1. Ba2ZrTiO6 [P4mm]: MACE-MPA-0+D3(BJ) (machine-learned potential) structural energy difference relative to the Fm-3m form 1.60 meV atom⁻¹
2. Al2Cu [P4/mmm]: MACE-MPA-0 (machine-learned potential) structural energy difference relative to the Fm-3m form 161.1 meV atom⁻¹
3. Ni3Pd [P63/mmc]: PBEsol (remark: doubtful: it includes the strain energy of another functional's geometry) structural energy difference relative to the Fm-3m form -81.06 meV atom⁻¹
4. Cu2Te [I4_1/amd]: PET-OMAD-S (machine-learned potential) structural energy difference relative to the Fm-3m form 75.52 meV atom⁻¹
5. tetragonal K2SnCl6: LDA (remark: doubtful: it includes the strain energy of another functional's geometry) structural energy difference relative to the Fm-3m form -5.74 meV atom⁻¹
6. Ba2TiRuO6 [P4/mmm]: PBEsol (remark: doubtful: it includes the strain energy of another functional's geometry) structural energy difference relative to the Fm-3m form 12.36 meV atom⁻¹
7. anticotunnite Rb2S: LDA structural energy difference relative to the Fm-3m form 8.83 meV atom⁻¹
8. K2SnBr6 [P2_1/c]: PBEsol (remark: doubtful: it includes the strain energy of another functional's geometry) structural energy difference relative to the Fm-3m form -10.13 meV atom⁻¹